Calculated properties

## HgSe (P4₂/mnm), Li substituting for Hg (LiHg), on 1 of 16 sublattice sites
MACE-MPA-0+D3(BJ) (machine-learned potential) results
substitution energy: -1.76 eV

## VCuAl (P4/nmm), Zr substituting for vanadium (Zr_V), on 1 of 8 sublattice sites
DFT-r2SCAN results
substitution energy: 1.21 eV

## ordered Ta₁.₇₅Nb₀.₂₅N (P3m1), C substituting for N (CN) (site 4 of 4), on 1 of 16 sublattice sites
DFT-PBEsol results
substitution energy: 0.67 eV

## ZrMo₂ReS₈ (Pmm2), In substituting for Mo (InMo) (site 2 of 2), on 1 of 4 sublattice sites
MACE-MPA-0 (machine-learned potential) results
remark: doubtful: it includes the strain energy of another functional's geometry
substitution energy: 3.07 eV